Simulation summary

N on O's site near the interface of amorphous HfO2 on amorphous InGa3Zn2O8 (0.6 Å into the amorphous InGa3Zn2O8 from interface 1, at a site bonded to 1 Ga + 1 Hf + 1 Zn) was studied in DFT (r2SCAN) (remark: one site in one model; the glass itself may hold the carrier; includes a wider rearrangement of the stack; not converged with the cell's size; the same calculation in HSE06 missed its lab check), where its transition level above valence band of amorphous InGa3Zn2O8 (+3/+2) equals 1.37 eV.